First-principles data

* BaTi6Ta3C6O6 (C2/m): r2SCAN formation enthalpy -1.96 eV/atom
* Fe2Cr3O12 (C2/c): r2SCAN+U+rVV10 formation enthalpy -1.51 eV/atom